Crystal	Space group	Case	Functional	Result
orthorhombic ordered Sc₀.₂₅In₀.₅Al₀.₂₅N	Amm2, #38	pressurized to 12 GPa	PBE0	calculated minimum vertical band gap 3.369 eV
BeZn3S4	I-42m	-	HSE06+BSE	589 nm refractive index with excitonic contributions included 2.539
CdGa4P4Se	R3m	on the lattice of CdGa4As4Se	HSE06	calculated minimum vertical band gap 1.491 eV
monoclinic Ti₂CuPdAl₂	C2/m, #12	lattice parameters set to Zr₂CuPdAl₂ values	r²SCAN	average nearest-neighbor distance 2.734 angstrom; average distance from the Ti site to its 16 nearest neighbors 3.093 angstrom